r2SCAN+rVV10 gives lanthanum-substituted HfO2 in the ferroelectric o-phase (Pca21) with a cation doping level of 6.25%, a compensating vacancy concentration of 1.56% of O sites and sequential dopant filling of adjacent (001) cation layers (stress-free Hf30La2O63 supercell, uniform ferroelectric switching through the tetragonal phase) (remark: the tetragonal structure is distorted) a mean anion–cation relative displacement of 0.558 Å and a Z* of an anion averaged over its travel of -1.94 e.

rev-vdW-DF2 predicts that CHCC(ads) → CH(ads) + C2(ads) on IrSi(011) with Si termination, axes b < a < c has a C–C distance at the transition state (breaking bond) of 1.96 Å, a transition-state imaginary-mode wavenumber with immobile slab atoms, sign dropped of 414 1/cm, a net atomic Bader charges summed over the adsorbate in the transition state of -1.82 e and a ΔZPE‡ (forward) of -0.04 eV.

r2SCAN-D4//ωB97X-D3(BJ) gives dissociative electron attachment to gas-phase SnCl(OH)2 producing SnCl(OH)⁻ and OH (remark: not checked against measurements) a thermochemical threshold Eth(0 K) of 0.75 eV.

PBEsol gives a substitutional copper dopant (Cu(Rh)) in Rh [Fm-3m] (remark: this method missed its lab check) a defect relaxation volume of -1.5 Å3, a formation energy sensitivity to equibiaxial tensile strain in the (111) plane, ∂E_form/∂ε of 40 meV/% and a slope of defect formation energy vs. axial tensile strain, uniaxial stress in the [100] direction of 11 meV/%.

HSE06-D3(BJ)//r2SCAN+rVV10 gives the reaction SiMe3(NMe2) → SiMe3* + NMe2* (dissociative adsorption) on bare rutile TiO2(110) (slab model with a 1.15 nm² lateral cell) (remark: not checked against measurements; sensitive to the slab's thickness) an energy of adsorption before reaction, with negative values for bound states of -1.32 eV and a reaction energy from separated reactants to product of -2.26 eV.

LAK on r2SCAN geometries predicts that an O atom (bonded to 3 In and 1 Zn; to 2 In and 1 Zn without the defect; 2.62 Å from the defect) at an O vacancy holding two H (charge 0; as two H on metals; the missing O was bonded to 1 In and 2 Zn; nearest metals Zn at 2.2 Å, In at 2.2 Å, Zn at 2.4 Å, In at 2.9 Å and Zn at 3.2 Å) in amorphous indium gallium zinc oxide with an atomic ratio of In:Ga:Zn = 2:1:3 (remark: such values missed their lab check; a learned potential made the glass) has a C_Q(¹⁷O) of 3.18 MHz.

r2SCAN+rVV10 gives the monoclinic P21/c phase of HfO2 with 6.25 cat.% Y, a compensating O-vacancy site fraction of 1.56% and an uncompensated one of 3.12% (relaxed lattice parameters and positions (zero stress), one Hf30Y2O61 SQS, no configurational averaging) (remark: not checked against measurements; an electronic state is unsure) a total energy relative to the ferroelectric orthorhombic phase (Pca21) of -22.6 meV per formula unit.

B2GP-PLYP-D3(BJ)//ωB97X-D3(BJ) predicts that the removal of H2O from gaseous CuCl(OH2) to leave CuCl (remark: not checked against measurements) has a bond dissociation energy at 0 K of 1.23 eV.

RPBE//r2SCAN+rVV10 predicts that the etch step CH3F(g) → CH3 (on 1 Si) + F (on 1 Si) (CH3F breaking its C-F bond) on bare 4H-SiC(11-20) (periodic surface cell, 1.07 nm² in area) (remark: not checked against measurements; a lower path may exist; a spin crossing wasn't calculated) has an Ea from the adsorbed state of 0.56 eV and an energy of the transition state relative to the isolated reactants of 0.45 eV.

ωB97M-V/SMD//B3LYP-D4 with 12 explicit outer waters plus a DLPNO-CCSD(T) correction found without them gives the aqueous equilibrium [MoO3(OH)]⁻ + C3H4O4 ⇌ [MoO2(C3H2O4)(OH)(H2O)]⁻ (ligand, in any protonation state: malonate) (remark: not checked against measurements, and ωB97M-V/SMD's mean absolute error on binding constants is 1.8 log units) a logarithm of the equilibrium constant (log_10 K) at 25 °C of 2.6.

PBEsol ΔSCF on r2SCAN geometries predicts that an added O atom (bonded to 1 Ti at 1.70 Å and 1 Si at 1.81 Å with an angle of 160°; 2.0 Å into the amorphous SiO2 from the electrode's outer plane) at interstitial O (2.0 Å into the amorphous SiO2 from the electrode's outer plane) in a stack of a-HfO2/a-SiO2 between TiN(001) electrodes with 1.7 extra O atoms per nm² (remark: atoms' shifts narrowly missed their lab check; one small model of the interface; the shift's zero is unsure by a few tenths of an eV; includes this model's interface dipole) has an O 1s binding energy shift with respect to the average in defect-free amorphous HfO2 at 3–5.5 Å from the metal of -1.59 eV, an initial-state binding-energy shift ΔE_init of O 1s w.r.t. the site average in pristine a-HfO2 at a distance of 3 to 5.5 Å from the metal of -1.09 eV and a final-state contribution to the O 1s core-level shift relative to the average line 3 to 5.5 Å from the metal in defect-free amorphous HfO2 of -0.50 eV.

r²SCAN gives a Ga atom (bonded to 4 O; 3.09 Å from the defect) at an O vacancy (charge +2; the missing O was bonded to 3 In and 1 Zn; nearest metals In at 2.2 Å, Zn at 2.3 Å, In at 2.4 Å, In at 2.6 Å and Ga at 3.1 Å) in amorphous InGaZnO4 (a-InGaZnO4) (remark: such values missed their lab check; a learned potential made the glass) a quadrupole interaction constant C_Q of the ⁷¹Ga nucleus of -18.5 MHz and a ηQ of 0.46.

HSE06 gives interstitial Ir in alpha-quartz SiO2 [P3221] (net spin 2 μB at charge +1 and 1 μB at charge 0, in a metastable form at charge +1) (remark: such values missed their lab check) a PL FWHM (0 K, electron capture, initial charge +1) of 0.51 eV and a spectral width of the emission at T = 0 K (h⁺ capture, initial q = 0) of 0.53 eV.

r2SCAN+rVV10//rev-vdW-DF2 gives adsorbed P2 on the Ru/Si-terminated (110) surface of CsCl-type RuSi (remark: the same calculation in rev-vdW-DF2 missed its lab check) a formation energy referenced to gas-phase PH3 and H2 of -1.67 eV.

r2SCAN+rVV10//rev-vdW-DF2 gives CH3CCHC(CH3)O* dissociation to CH3CCHCCH3* + O* on the IrAl(110) surface exposing both Al and Ir (remark: the same calculation in rev-vdW-DF2 missed its lab check) an energy barrier for the surface reaction from the adsorbed initial state of 0.54 eV.

RPBE//rev-vdW-DF2 predicts that adsorbed cyclo-C(CHCH2)CHCHCHCHCH on the (110) surface of molybdenum (remark: the same calculation in rev-vdW-DF2 missed its lab check on binding energies) has a Gibbs adsorption energy within the harmonic approximation at 200 °C and 10 Pa of -0.45 eV, a Gibbs adsorption energy within the harmonic approximation at 300 °C and 10 Pa of -0.13 eV and a Gibbs adsorption energy within the harmonic approximation at 400 °C and 10 Pa of 0.19 eV.

PBEsol on rescaled r2SCAN geometries predicts that a freestanding 0.68 nm (110) film of Ir [Fm-3m] (5 atomic layers thick, top surface covered by an ordered nitrogen overlayer at 9.5 atoms nm⁻²) (remark: not checked against measurements) has a nitrogen adsorption energy ΔE_ads per adatom (referenced to ½ N2, negative if favorable, without zero-point correction) of 0.35 eV.

PBE0-D3(BJ)/SMD//B3LYP-D4 predicts that the aqueous cleavage of the Si-O bond of SiF3-OSiH3 (a cluster model of SiO2) by OH⁻ (3 further explicit waters, etchant at 1 mol/L, associative path) (remark: this method missed its lab check) has a G_rel of the reactant complex (RC) at 25 °C, with the infinitely separated reactants set to zero of 35.6 kJ mol⁻¹, a free-energy difference at 25 °C (first intermediate, an adduct, minus separated reactants) of -67.8 kJ mol⁻¹, a Gibbs free energy of TS2 (Si–O bond formation) relative to the separated reactants at 25 °C of -39.0 kJ mol⁻¹, a Gibbs free energy change from the separated reactants to the second intermediate, an adduct, at 25 °C of -37.8 kJ mol⁻¹, a TS3 Gibbs energy vs. free reactants (2 H transfers, 25 °C) of -3.6 kJ mol⁻¹ and a relative Gibbs energy of intermediate 3 (adduct, 25 °C, separated reactants = 0) of -18.0 kJ mol⁻¹.

LAK + Boltzmann transport with a constant relaxation time gives alpha-ThSi2-type LaGe2 [I41/amd] (crystal structure from r2SCAN) (remark: the same calculation in r2SCAN missed its lab check on Hall coefficients for a constant mean free path) a low-field Hall coefficient R0 for H ∥ a at T = 295 K of -1.72 ×10⁻¹⁰ m³/C, a low-field ordinary Hall coefficient RH at 295 K for B ∥ c of -7.78 ×10⁻¹⁰ m³/C and a directional mean of the ordinary Hall coefficient for ωcτ ≪ 1 at 295 K (RH < 0 for electrons) of -3.74 ×10⁻¹⁰ m³/C.

ωB97X-D3(BJ) predicts that gaseous SiCl3(StBu)⁺ (doublet, cation of: (tert-butanethiolato)trichlorosilane) has a stockholder (Hirshfeld) charge on Si of 0.37 e, a Hirshfeld charge on each Cl atom of 0.00 e, a Hirshfeld charge on the tert-butanethiolato ligand of 0.62 e, a Hirshfeld spin population on the Si atom of 0.03, a Hirshfeld spin population on each Cl atom of 0.00 and a Hirshfeld spin population on the tert-butanethiolato ligand of 0.92.

r2SCAN (VASP) predicts that Sn_Au at the ISF on the (111) plane in Au [Fm-3m] has a relaxation volume at a bulk-like site far from the fault plane of 5.2 Å3.

PBE0-D3(BJ)//ωB97X-D3(BJ) gives the product complex of the gas-phase ligand exchange IrCl(CO)3 + BH3 → IrH(CO)3 + BH2Cl (singlet) (remark: not checked against measurements) a relative enthalpy at 298 K (vs. separated reactants) of -113.8 kJ mol⁻¹.

DLPNO-CCSD(T)/CBS//B3LYP-D4 plus ωB97M-V/SMD solvation with no outer waters gives [GeF2(OH)3]⁻ + HF = [GeF3(OH)2]⁻ + H2O (aqueous) (remark: not checked against measurements, and ωB97M-V/SMD's mean absolute error on binding constants is 8.1 log units) a logarithm of the equilibrium constant (log_10 K) at 25 °C of 4.9.

transition-state theory on ωB97M(2)//PBE0-D3(BJ) gives the gas-phase reaction IrCl(PF3)2 + H2 → IrH(PF3)2 + HCl (remark: not checked against measurements; the saddle lies below the separated products; oxidative addition wasn't searched) a log10 of the pseudo-first-order rate constant in s⁻¹ at 100 Pa of co-reactant and 200 °C of -4.5, a log10 of the pseudo-first-order rate constant in s⁻¹ at 100 Pa of co-reactant and 300 °C of -2.1 and a log10 of the pseudo-first-order rate constant in s⁻¹ at 100 Pa of co-reactant and 400 °C of -0.5.

RPBE//r2SCAN+rVV10 predicts that the etch step (*Ge)(*Si)SiCl2 + HCl(g) → (*Si)SiCl3 + *GeH (HCl breaking the Si-Ge back bond; once the site has reacted with 1 Cl2) on Si0.5Ge0.5(100)-(2×1), with one Cl on each dimer atom (1.22 nm² cell) (remark: not checked against measurements; includes the strain of a crowded layer; one random arrangement of the alloy; other bonds change too) has a reaction energy relative to the separated reactants of 1.11 eV.

transition-state theory on rev-vdW-DF2//r2SCAN+rVV10 gives the reaction SiMe(NMe2)3 → C7H20N3Si* + H* (by C-H scission; SiMe(NMe2)3 = tris(dimethylamino)(methyl)silane) on bare Cu(111) (0.88 nm² cell, gas at 10 Pa) (remark: this method missed its lab check on sticking probabilities) an Arrhenius activation energy at 250 °C, relative to the adsorbed state of 0.61 eV, a lg(k/s⁻¹) for the reaction starting from the adsorbed state, 250 °C of 8.8, a lg(k_rev/s⁻¹), T = 250 °C of 9.4 and a log10 of the reactive sticking coefficient at 250 °C of -6.6.

RPBE//rev-vdW-DF2 gives H(ads) on Ru(0001) predosed with O to 3.9 atoms per nm² (slab area 1.02 × 10⁻¹⁴ cm² per cell) (remark: the same calculation in rev-vdW-DF2 missed its lab check on clean surfaces) an E_f [reference species: H2(g)] of -0.19 eV and a change in adsorption energy relative to the clean surface (positive = weaker binding) of 0.29 eV.

ωB97M-V/SMD//B3LYP-D4 predicts that the aqueous oxidation of the Si-Ge bond of Si(GeH3)(OH)2-GeH3 (a cluster model of SiGe) by peracetic acid (3 further explicit waters, etchant at 1 mol/L, multistep oxidation) (remark: this method missed its lab check) has a G_rel of the reactant complex (RC) at 25 °C, with the infinitely separated reactants set to zero of 15.3 kJ mol⁻¹, a ΔG_TS1 vs. isolated reactants (Si–O bond making plus 2 H transfers, T = 25 °C) of 73.5 kJ mol⁻¹, a ΔG(INT) vs. separated reactants (adduct, 25 °C) of 68.8 kJ mol⁻¹, a relative Gibbs energy of TS2 at 25 °C (forming Ge–O, breaking Si–Ge and O–O, separated reactants = 0) of 70.3 kJ mol⁻¹ and a G(product complex) − G(separated reactants) at 25 °C of -458.2 kJ mol⁻¹.

r2SCAN+rVV10 predicts that Mn adatom on a free-standing 1T-PtS2 monolayer containing a single top-layer S vacancy (at the saddle point for penetration through the sheet) has a z coordinate relative to the sheet's mid-plane of 0.05 Å, a q_Bader(Mn) of 1.18 e, a Hirshfeld spin population of Mn, N↑ − N↓ of 3.84 μB, a N↑ − N↓ of 3 μB, a minimum Mn–S distance of 2.23 Å and a minimum Mn–Pt distance of 2.44 Å.

r2SCAN-D4/SMD//B3LYP-D4 gives the aqueous oxidation of the Si-Si bond of SiH-Si under the dimer of a nine-atom cage cut from Si(100) and capped with H (a cluster model of silicon) by HO2⁻ (3 extra explicit H2O, [etchant] = 1 M, multistep oxidation pathway) (remark: this method missed its lab check) a ΔG‡(25 °C, largest rise from reactants or any earlier minimum) of 28.3 kJ mol⁻¹ and a lg(k/s⁻¹) per bond from Eyring theory at 25 °C and c(etchant) = 1 mol/L of 7.8.

HSE06 predicts that an extra Al atom on the surface of free-standing pentagonal monolayer PdSe2 (remark: such sites, shapes and spins missed their lab check) has a total spin magnetisation (q = -1) of 0.0 μB, a shortest Al–Se bond length, charge state -1 of 2.27 Å and a net Bader charge of Al in the -1 charge state of 2.07 e.

HSE06 ΔSCF on r2SCAN geometries predicts that an In atom (with a share of the trapped electrons; neighbours O at 2.06, 2.13 and 2.20 Å; nearest metal Zn at 2.56 Å; 2.83 Å from the defect) at interstitial H (charge -1; as a hydroxyl; nearest metals Zn at 2.7 Å, In at 2.8 Å, In at 2.8 Å, In at 2.8 Å and Zn at 2.9 Å) in amorphous indium gallium zinc oxide with an atomic ratio of In:Ga:Zn = 5:1:3 (remark: not checked against measurements; a learned potential made the glass; it may ionize in a larger cell; metals trap two of the electrons, and in HSE06 such forms are almost never as stable as charge +1; includes a lasting rearrangement of the glass; without the cell's charged background, about 0.2 eV higher per unit of positive charge) has a core-electron binding energy shift ΔCEBE of In 3d from the In mean in the defect-free film of -0.44 eV.